First-principles data

Formula	Case	Theory	Hole effective mass mh* harmonically averaged over directions [m₀]	E_strained − E_unstrained [meV atom⁻¹]	Average in-plane stress (tensile positive) [N/m]
W2S3Se	sheet, -1% biaxial strain in its plane	DFT-PBE	0.444	3.429	-1.741